Computed values

Task: estimate the r²SCAN+rVV10 result for Hf2Te3 [R-3, #148].
Answer: current spin polarization P (majority minus minority) 0.00 %, √⟨v_F²⟩ 4.59 10⁵ m/s, lowest Drude plasma frequency in any crystal direction 0.78 eV, ρλ 32.0 10⁻¹⁶ Ω m², resistivity–mean free path product along the most favorable axis 22.1 10⁻¹⁶ Ω m² and ρ × λ (worst-case axis) 300.2 10⁻¹⁶ Ω m²

Task: estimate the r2SCAN meta-GGA result for TaHfC2 [I41/amd, #141].
Answer: current spin polarization P (majority minus minority) 0.00 %, lowest Drude plasma frequency in any crystal direction 5.04 eV, largest plasma energy ħω_p along any direction 6.52 eV, ρλ 11.0 10⁻¹⁶ Ω m², resistivity–mean free path product along the most favorable axis 9.9 10⁻¹⁶ Ω m² and ρ × λ (worst-case axis) 14.2 10⁻¹⁶ Ω m²

Q: What does r2SCAN meta-GGA give for Nb2TiInO6 [P63/mcm, #193]?
A: The current spin polarization P (majority minus minority) is 0.00 %, the lowest Drude plasma frequency in any crystal direction is 0.50 eV, the largest plasma energy ħω_p along any direction is 2.76 eV, the ρλ is 27.7 10⁻¹⁶ Ω m², the resistivity–mean free path product along the most favorable axis is 18.8 10⁻¹⁶ Ω m² and the ρ × λ (worst-case axis) is 547.0 10⁻¹⁶ Ω m².

Q: What does r²SCAN+rVV10 give for TiTeSe [P3m1, #156]?
A: The current spin polarization P (majority minus minority) is 0.00 %, the √⟨v_F²⟩ is 3.60 10⁵ m/s, the lowest Drude plasma frequency in any crystal direction is 0.70 eV, the ρλ is 42.2 10⁻¹⁶ Ω m², the resistivity–mean free path product along the most favorable axis is 30.1 10⁻¹⁶ Ω m² and the ρ × λ (worst-case axis) is 214.1 10⁻¹⁶ Ω m².

Task: estimate the r2SCAN meta-GGA result for PdP [P63/mmc, #194].
Answer: current spin polarization P (majority minus minority) 0.00 %, lowest Drude plasma frequency in any crystal direction 5.63 eV, largest plasma energy ħω_p along any direction 7.60 eV, ρλ 10.0 10⁻¹⁶ Ω m², resistivity–mean free path product along the most favorable axis 6.9 10⁻¹⁶ Ω m² and ρ × λ (worst-case axis) 13.0 10⁻¹⁶ Ω m²

Task: estimate the r2SCAN meta-GGA result for Cu2LiSb [I4/mmm, #139].
Answer: current spin polarization P (majority minus minority) 0.00 %, lowest Drude plasma frequency in any crystal direction 3.33 eV, largest plasma energy ħω_p along any direction 3.67 eV, ρλ 34.1 10⁻¹⁶ Ω m², resistivity–mean free path product along the most favorable axis 29.2 10⁻¹⁶ Ω m² and ρ × λ (worst-case axis) 37.2 10⁻¹⁶ Ω m²

Task: estimate the r2SCAN meta-GGA result for Mo2P [P21/m].
Answer: current spin polarization P (majority minus minority) 0.00 %, lowest Drude plasma frequency in any crystal direction 2.58 eV, largest plasma energy ħω_p along any direction 4.86 eV, ρλ 14.7 10⁻¹⁶ Ω m², resistivity–mean free path product along the most favorable axis 9.2 10⁻¹⁶ Ω m² and ρ × λ (worst-case axis) 30.5 10⁻¹⁶ Ω m²

Q: What does r²SCAN+rVV10 give for HgBi2 [P-3m1]?
A: The current spin polarization P (majority minus minority) is 0.00 %, the √⟨v_F²⟩ is 9.97 10⁵ m/s, the lowest Drude plasma frequency in any crystal direction is 4.44 eV, the ρλ is 23.8 10⁻¹⁶ Ω m², the resistivity–mean free path product along the most favorable axis is 20.5 10⁻¹⁶ Ω m² and the ρ × λ (worst-case axis) is 25.8 10⁻¹⁶ Ω m².

Task: estimate the r2SCAN meta-GGA result for Hg3Cd3In [I4mm].
Answer: current spin polarization P (majority minus minority) 0.00 %, lowest Drude plasma frequency in any crystal direction 6.42 eV, largest plasma energy ħω_p along any direction 7.60 eV, ρλ 12.5 10⁻¹⁶ Ω m², resistivity–mean free path product along the most favorable axis 11.6 10⁻¹⁶ Ω m² and ρ × λ (worst-case axis) 14.8 10⁻¹⁶ Ω m²

Task: estimate the r²SCAN+rVV10 result for Cu3Sn2Sb [P63/mmc].
Answer: current spin polarization P (majority minus minority) 0.00 %, √⟨v_F²⟩ 10.09 10⁵ m/s, lowest Drude plasma frequency in any crystal direction 6.67 eV, ρλ 9.4 10⁻¹⁶ Ω m², resistivity–mean free path product along the most favorable axis 8.6 10⁻¹⁶ Ω m² and ρ × λ (worst-case axis) 11.3 10⁻¹⁶ Ω m²

Task: estimate the r2SCAN meta-GGA result for Al3Ga3In [I4mm, #107].
Answer: current spin polarization P (majority minus minority) 0.00 %, lowest Drude plasma frequency in any crystal direction 8.35 eV, largest plasma energy ħω_p along any direction 10.17 eV, ρλ 7.3 10⁻¹⁶ Ω m², resistivity–mean free path product along the most favorable axis 6.5 10⁻¹⁶ Ω m² and ρ × λ (worst-case axis) 9.5 10⁻¹⁶ Ω m²

Q: What does r²SCAN+rVV10 give for TbIr4B4 [P42/n]?
A: The current spin polarization P (majority minus minority) is 0.00 %, the √⟨v_F²⟩ is 3.51 10⁵ m/s, the lowest Drude plasma frequency in any crystal direction is 1.67 eV, the ρλ is 30.2 10⁻¹⁶ Ω m², the resistivity–mean free path product along the most favorable axis is 15.9 10⁻¹⁶ Ω m² and the ρ × λ (worst-case axis) is 54.8 10⁻¹⁶ Ω m².

Task: estimate the r2SCAN meta-GGA result for Al4Pt [Cmmm, #65].
Answer: current spin polarization P (majority minus minority) 0.00 %, lowest Drude plasma frequency in any crystal direction 5.39 eV, largest plasma energy ħω_p along any direction 6.84 eV, ρλ 13.0 10⁻¹⁶ Ω m², resistivity–mean free path product along the most favorable axis 10.6 10⁻¹⁶ Ω m² and ρ × λ (worst-case axis) 15.3 10⁻¹⁶ Ω m²

Q: What does r2SCAN meta-GGA give for TaNbN2 [P-6m2]?
A: The current spin polarization P (majority minus minority) is 0.00 %, the lowest Drude plasma frequency in any crystal direction is 0.89 eV, the largest plasma energy ħω_p along any direction is 1.18 eV, the ρλ is 170.7 10⁻¹⁶ Ω m², the resistivity–mean free path product along the most favorable axis is 146.4 10⁻¹⁶ Ω m² and the ρ × λ (worst-case axis) is 255.5 10⁻¹⁶ Ω m².

Q: What does r²SCAN+rVV10 give for Ba2HfNbO6 [Fm-3m]?
A: The current spin polarization P (majority minus minority) is 0.00 %, the √⟨v_F²⟩ is 5.07 10⁵ m/s, the lowest Drude plasma frequency in any crystal direction is 3.38 eV, the ρλ is 21.8 10⁻¹⁶ Ω m², the resistivity–mean free path product along the most favorable axis is 21.8 10⁻¹⁶ Ω m² and the ρ × λ (worst-case axis) is 21.8 10⁻¹⁶ Ω m².

Q: What does r2SCAN meta-GGA give for AlGe2 [Pmma]?
A: The current spin polarization P (majority minus minority) is 0.00 %, the lowest Drude plasma frequency in any crystal direction is 0.28 eV, the largest plasma energy ħω_p along any direction is 5.15 eV, the ρλ is 29.6 10⁻¹⁶ Ω m², the resistivity–mean free path product along the most favorable axis is 18.2 10⁻¹⁶ Ω m² and the √⟨v_F²⟩ is 8.55 10⁵ m/s.

Q: What does r2SCAN meta-GGA give for InBiBaRbO6 [F-43m, #216]?
A: The current spin polarization P (majority minus minority) is -99 %, the lowest Drude plasma frequency in any crystal direction is 1.28 eV, the largest plasma energy ħω_p along any direction is 1.28 eV, the ρλ is 45.9 10⁻¹⁶ Ω m², the resistivity–mean free path product along the most favorable axis is 45.9 10⁻¹⁶ Ω m² and the ρ × λ (worst-case axis) is 45.9 10⁻¹⁶ Ω m².

Task: estimate the r2SCAN meta-GGA result for InCd2Ag3 [P2/c, #13].
Answer: current spin polarization P (majority minus minority) 0.00 %, lowest Drude plasma frequency in any crystal direction 7.43 eV, largest plasma energy ħω_p along any direction 7.81 eV, ρλ 11.3 10⁻¹⁶ Ω m², resistivity–mean free path product along the most favorable axis 10.7 10⁻¹⁶ Ω m² and ρ × λ (worst-case axis) 12.3 10⁻¹⁶ Ω m²

Task: estimate the r2SCAN meta-GGA result for Lu2CN [P4/mmm, #123].
Answer: current spin polarization P (majority minus minority) 0.00 %, lowest Drude plasma frequency in any crystal direction 5.17 eV, largest plasma energy ħω_p along any direction 5.96 eV, ρλ 10.4 10⁻¹⁶ Ω m², resistivity–mean free path product along the most favorable axis 8.7 10⁻¹⁶ Ω m² and ρ × λ (worst-case axis) 11.6 10⁻¹⁶ Ω m²

Q: What does r²SCAN+rVV10 give for Sc3Se4 [C2/m]?
A: The current spin polarization P (majority minus minority) is 0.00 %, the √⟨v_F²⟩ is 5.01 10⁵ m/s, the lowest Drude plasma frequency in any crystal direction is 2.75 eV, the ρλ is 26.5 10⁻¹⁶ Ω m², the resistivity–mean free path product along the most favorable axis is 20.9 10⁻¹⁶ Ω m² and the ρ × λ (worst-case axis) is 32.6 10⁻¹⁶ Ω m².

Q: What does r2SCAN meta-GGA give for SnIn5Te6 [P-3m1, #164]?
A: The current spin polarization P (majority minus minority) is 0.00 %, the lowest Drude plasma frequency in any crystal direction is 3.86 eV, the largest plasma energy ħω_p along any direction is 4.23 eV, the ρλ is 21.2 10⁻¹⁶ Ω m², the resistivity–mean free path product along the most favorable axis is 19.7 10⁻¹⁶ Ω m² and the ρ × λ (worst-case axis) is 22.1 10⁻¹⁶ Ω m².

Q: What does r²SCAN+rVV10 give for Ba6PdPt2 [P-3m1]?
A: The current spin polarization P (majority minus minority) is 0.00 %, the √⟨v_F²⟩ is 4.55 10⁵ m/s, the lowest Drude plasma frequency in any crystal direction is 2.15 eV, the ρλ is 41.8 10⁻¹⁶ Ω m², the resistivity–mean free path product along the most favorable axis is 39.8 10⁻¹⁶ Ω m² and the ρ × λ (worst-case axis) is 46.5 10⁻¹⁶ Ω m².

Task: estimate the r2SCAN meta-GGA result for IrW3C2 [P-6m2, #187].
Answer: current spin polarization P (majority minus minority) 0.00 %, lowest Drude plasma frequency in any crystal direction 1.94 eV, largest plasma energy ħω_p along any direction 4.80 eV, ρλ 17.6 10⁻¹⁶ Ω m², resistivity–mean free path product along the most favorable axis 13.2 10⁻¹⁶ Ω m² and ρ × λ (worst-case axis) 53.0 10⁻¹⁶ Ω m²

Q: What does r²SCAN+rVV10 give for Te3Se4 [R-3m, #166]?
A: The current spin polarization P (majority minus minority) is 0.00 %, the √⟨v_F²⟩ is 12.20 10⁵ m/s, the lowest Drude plasma frequency in any crystal direction is 7.81 eV, the ρλ is 7.4 10⁻¹⁶ Ω m², the resistivity–mean free path product along the most favorable axis is 6.7 10⁻¹⁶ Ω m² and the ρ × λ (worst-case axis) is 9.8 10⁻¹⁶ Ω m².